Simulation summary

HSEsol gives the neutral point defect V_Pd (site 1 of 5) in CrPd14Ag (space group P4/mmm) (32-atom cell) a density of states within about 0.4 eV of the Fermi level of 0.597 states/eV per atom, a spin polarisation near the Fermi level of -60.30 % and a largest spin moment on one atom of 3.598 μB.

DFT (r2SCAN) gives the neutral point defect Fe_Ge in Mn4FeGe3 (space group P-31m) (32-atom cell, from the pure elements) a defect formation energy of 0.67 eV.

r2SCAN+SOC gives the neutral point defect V_Zn (next to 1 Hf, 1 Ni and 12 Zn) in HfNiZn11 (space group P-1) (26-atom cell, from the pure elements) a defect formation energy of 1.14 eV.

PBEsol+DMFT predicts that the point defect Hf_Zr (14-fold site) in Zr6TiBi2 (space group P-62m) (16.7% Hf) has a largest lasting moment of a d shell in the paramagnet of 0.115 μB and a largest instantaneous moment of a d shell of 1.643 μB.